* CaGa₂O₄ [No. 40], electron carriers: HSE06 + SOC Seebeck coefficient at 900 K (doping 1e+18 per cm³) -514 μV/K, Seebeck coefficient at 900 K (doping 1e+19 per cm³) -318 μV/K, Seebeck coefficient at 900 K (doping 1e+20 per cm³) -140 μV/K
* scheelite-type AgReO₄: DFT (r2SCAN) nearest neighbours (Re–O) 1.74 Å, nearest neighbours (Ag–O) 2.51 Å
* BiAuO₃ [No. 57], 300 K: DFT (r2SCAN) lattice thermal conductivity (a) 0.92 W/(m K), lattice thermal conductivity (b) 1.5 W/(m K), lattice thermal conductivity (c) 2.5 W/(m K)
* NiUO4 [Imma]: r2SCAN+U mean on site force constant (Ni) 154 N/m, mean on site force constant (U) 612 N/m, mean on site force constant (O) 175 N/m
* Dy3AlC [Pm-3m]: r2SCAN + SOC (remark: The undoped crystal's own electrons and holes change the coefficient by 10 μV/K or more up to 10²⁰ per cm³ at 300 K, up to 10²¹ at 600 K and up to 10²¹ at 900 K, and the second set's often at heavier doping and lower temperature too. Those values, of which some even have their sign reversed, hang on the overlap, and on giving electrons and holes the same relaxation time. r2SCAN can close a real gap. In the DFT code and without spin-orbit coupling, HSE06 gives these bands no gap) undoped conductivity over relaxation time (300 K) 10 ×10¹⁸ per Ω m s, undoped conductivity over relaxation time (600 K) 16 ×10¹⁸ per Ω m s, undoped conductivity over relaxation time (900 K) 24 ×10¹⁸ per Ω m s
* CuV₃O₈ [No. 8]: PBEsol+U strongest infrared line 556 cm-1, strongest infrared line's intensity 5233 km/mol, total infrared intensity 17267 km/mol, highest polar longitudinal frequency 1049 cm-1
* BaAg₂GeSe₂S₂ [No. 5]: DFT (r2SCAN) powder d 11.7 pm/V, largest d with pump and harmonic polarised alike 16.4 pm/V, Miller ratio 0.068 pm/V
* Tb2O2Te [I4/mmm]: DFT (r2SCAN) electron Frohlich coupling 4.24, electron polaron binding 150 meV, electron polaron mass 9.3 m_e, hole Frohlich coupling 2.05, hole polaron binding 69 meV, hole polaron mass 0.87 m_e
* EuOs₂P₂ [No. 139]: DFT (r2SCAN) nearest neighbours (Os–P) 2.33 Å, nearest neighbours (Eu–P) 3.26 Å
* Zn₂TeSe [No. 115]: r2SCAN+rVV10 highest phonon frequency 229 cm-1, highest longitudinal phonon frequency at gamma 229 cm-1, mean phonon frequency 141 cm-1, Debye temperature of the mean phonon frequency 270 K, widest phonon gap 0 cm-1, zero point energy 26.2 meV/atom
* Mg₃FeO₄ [No. 11]: r2SCAN+U rms displacement along one axis at 298 K (Mg) 0.065 Å, rms displacement along one axis at 298 K (Fe) 0.068 Å, rms displacement along one axis at 298 K (O) 0.067 Å
* Al₂CTe [No. 122], mobile holes (h⁺): HSE06 + SOC Seebeck coefficient at 900 K (doping 1e+18 per cm³) 751 μV/K, Seebeck coefficient at 900 K (doping 1e+19 per cm³) 557 μV/K, Seebeck coefficient at 900 K (doping 1e+20 per cm³) 360 μV/K, Seebeck coefficient at 900 K (doping 1e+21 per cm³) 174 μV/K